{"formula": "Co5Ru4", "sg": "I4/mmm, #139", "xc": "LDA", "net moment [μB per atom]": 0.00}
{"formula": "Ti2Fe", "sg": "I4/mmm", "case": "(110) surface, 12.5 Å film", "xc": "HSE06", "remark": "doubtful: it includes the strain energy of another functional's geometry", "surface energy [J/m²]": 2.32}
{"formula": "AgBa2Si", "case": "slab model of the (11-20) surface, about 9 Å thick (on the ordered crystal's own axes), with Zn for the outermost Ag", "xc": "HSE03", "density of states within about 0.2 eV of the Fermi level [states/eV per atom]": 0.776}
{"formula": "CoPt9Sn2", "sg": "P4/mmm", "case": "neutral Co-on-Sn antisite, 24-atom cell, from the pure elements", "xc": "r²SCAN", "remark": "not the ground state", "defect formation energy [eV]": 1.25}
{"formula": "FeSc3Si3", "sg": "C2/m, #12", "case": "tantalum-for-scandium substitution (Ta_Sc) (10-fold site), 1 in 18", "xc": "r²SCAN", "substitution energy [eV]": 0.77}
{"formula": "Bi2AlZr3Hf3", "sg": "P-62m, #189", "xc": "HSE06", "density of states within about 0.4 eV of the Fermi level [states/eV per atom]": 0.245}
{"formula": "(101)-oriented Co6BaAs4 surface", "sg": "I4/mmm, #139", "case": "11.2 Å film", "xc": "PBEsol", "surface energy [J/m²]": 1.52}
{"formula": "Sn2As2Se5", "sg": "P-3m1, #164", "case": "bismuth-for-selenium substitution (Bi_Se) (next to 3 As), 1 in 20", "xc": "r2SCAN+rVV10", "remark": "doubtful: the cells may differ in a second way, such as a distortion that only some of them made, so their differences needn't come from the stated change", "substitution energy [eV]": -0.13}
{"formula": "(111)-oriented In2Ni6N surface", "sg": "Fm-3m, #225", "case": "17.3 Å film", "xc": "r²SCAN", "work function [eV]": 4.84}
{"formula": "AgLaAsF", "case": "slab model of the (100) surface, about 8 Å thick (on the ordered crystal's own axes)", "xc": "PBEsol", "work function [eV]": 3.69}
{"formula": "triiron aluminide (Fe3Al)", "sg": "I4/mmm, #139", "case": "(100) surface, 6.0 Å film", "xc": "HSE06", "remark": "doubtful: the run may have ended in a false, metastable or unconverged electronic or spin state", "net moment [μB per atom]": 2.10}
{"formula": "(110)-oriented CdCa2Sb2 surface", "sg": "Pnma, #62", "case": "7.7 Å film", "xc": "BEEF-vdW", "ionization potential [eV]": 4.14}
{"formula": "(110)-oriented AlPt2Mg surface", "sg": "P4/mmm, #123", "case": "10.2 Å film", "xc": "PBEsol", "work function [eV]": 4.51}
{"formula": "Sb2AsS2", "sg": "C2/m, #12", "xc": "r²SCAN", "calculated widest gap near the Fermi level [eV]": 0.372, "calculated gap between filled and empty levels [eV]": 0.372}
{"formula": "Zn3Ti3N", "sg": "Fd-3m, #227", "case": "boron-for-nitrogen substitution (B_N), 1 in 4", "xc": "HISS", "density of states within about 0.4 eV of the Fermi level [states/eV per atom]": 0.500}
{"formula": "(11-20)-oriented ZrHfAsP surface", "sg": "R3m, #160", "case": "5.5 Å film", "xc": "PBEsol", "surface energy [J/m²]": 1.94}